transition-state theory on optB88-vdW//r2SCAN+rVV10 predicts that the reaction LaCp3 → La(C5H5)2* + C5H5* (LaCp3 = tris(cyclopentadienyl)lanthanum) on amorphous HfO2 with 6.7 OH per nm² (1.19 nm² cell, gas at 10 Pa) (remark: r2SCAN+rVV10 missed its lab check on sticking probabilities; one patch of a glass that a learned potential made; with estimated vibrations) has a decadic logarithm of the rate coefficient in s⁻¹ for reaction out of the adsorbed state at 250 °C of 6.0.